CoHgPd2O4 (C2/m, no. 12) by DFT (PBE) (remark: doubtful: it includes the strain energy of another functional's geometry) → formation energy -0.4 eV/atom
Si3Ge (Imm2, no. 44) by SevenNet-0 (machine-learned potential) → formation energy 0.0 eV/atom
AlGaAsSb (Pm, no. 6) by DFT (PBE) → formation energy -0.3 eV/atom
Ba2PCl (R-3m, no. 166) by r2SCAN meta-GGA → formation energy -2.0 eV/atom
YScGeSiO7 (P1) by SevenNet-0 (machine-learned potential) → formation energy -2.9 eV/atom
GaAl2InZn2O8 (Cm, no. 8) by MACE-MPA-0+D3(BJ) (machine-learned potential) → formation energy -2.3 eV/atom
Ba2MgInSiGe (Cm) by revPBE+D3(BJ) (remark: doubtful: it includes the strain energy of another functional's geometry) → formation energy -0.4 eV/atom
TaC (F-43m, no. 216) by r2SCAN meta-GGA (remark: doubtful: it includes the strain energy of another functional's geometry) → formation energy -0.3 eV/atom; vs lab value: TaC (phase not stated): formation enthalpy = -144.1 kJ/mol (single crystal, 298.15 K, extrapolated to x = 1 from TaC_x data, oxygen bomb calorimetry)
ZrHfS3Te (Cm, no. 8), two-dimensional structure, layer count 1 by r2SCAN+D3(BJ) → formation energy -1.6 eV/atom
WCoMo2 (C2/m) by DFT (PBEsol) → formation energy 0.2 eV/atom
ZnSc2Se4 (Fd-3m) by DFT (PBE) (remark: doubtful: it includes the strain energy of another functional's geometry) → formation energy -1.4 eV/atom
Al6CuNi2Pt (P3m1, no. 156) by PET-OMat-S (machine-learned potential) → formation energy -0.6 eV/atom
YLaB6C6 (R3m, no. 160) by DFT-LDA (remark: doubtful: it includes the strain energy of another functional's geometry) → formation energy -0.1 eV/atom
TaSnTe4 (P2/m) by PBE+D3(BJ) → formation energy -0.2 eV/atom
CoMo2S4 (C2/m, no. 12) by r2SCAN meta-GGA → formation energy -0.7 eV/atom
rock-salt ThN (Fm-3m) by MACE-MPA-0 (machine-learned potential) → formation energy -1.6 eV/atom; vs lab value: formation enthalpy = -1.96 eV/atom (298 K, derived using literature Th3N4 formation enthalpy and assumed heat capacity change, N2 equilibrium pressure)
La2Ni2Ga3Al (Cmmm) by MACE-MPA-0 (machine-learned potential) → formation energy -0.6 eV/atom
InCuAgCo (P3m1, no. 156) by DFT (PBE) (remark: doubtful: it includes the strain energy of another functional's geometry) → formation energy 0.2 eV/atom
Al2GaInO6 (Cm, no. 8) by DFT (PBEsol) → formation energy -2.4 eV/atom
Sn2CuAg5 (Pm, no. 6) by r2SCAN meta-GGA → formation energy 0.1 eV/atom
Bi2SbGaTe6 (Cm, no. 8), two-dimensional structure, layer count 1 by DFT-LDA (remark: doubtful: it includes the strain energy of another functional's geometry) → formation energy -0.1 eV/atom
wurtzite MgSe (P63mc, no. 186) by DFT (PBEsol) → formation energy -1.2 eV/atom; vs lab value: MgSe (phase not stated): formation enthalpy = -272.9 kJ/mol
CuPtCo2 (Pmmm, no. 47) by DFT (PBEsol) → formation energy 0.0 eV/atom
CuS2 (Pnnm, no. 58) by DFT (PBE) → formation energy -0.1 eV/atom
TiZr2HfSi4 (Pm, no. 6) by LAK (remark: doubtful: it includes the strain energy of another functional's geometry) → formation energy -0.8 eV/atom
Na7BaCs4 (P-3m1, no. 164) by DFT (PBEsol) → formation energy 0.0 eV/atom
Hg4Te3Se (P-43m, no. 215) by rSCAN (remark: doubtful: it includes the strain energy of another functional's geometry) → formation energy -0.2 eV/atom
Al2RhOs (Fm-3m, no. 225) by r2SCAN+SOC (remark: doubtful: it includes the strain energy of another functional's geometry) → formation energy -0.8 eV/atom
NbTi5N6 (C2/m, no. 12) by rev-vdW-DF2 (remark: doubtful: it includes the strain energy of another functional's geometry) → formation energy -1.9 eV/atom
Cu2ThGe2 (I4/mmm, no. 139) by PET-MAD-S 1.6 (machine-learned potential) → formation energy -0.5 eV/atom
CrSBr (Pmmn), sheet, 1 layer by DFT-LDA → formation energy -0.9 eV/atom
TiSiO4 (Pmn21, no. 31) by DFT (PBEsol) (remark: doubtful: it includes the strain energy of another functional's geometry) → formation energy -2.9 eV/atom